Computed values

orthorhombic Ni4Pd5CuLa2 (Cmmm) | DFT-PBEsol | electronic density of states near the Fermi level (within about 0.4 eV): 0.985 states/eV per atom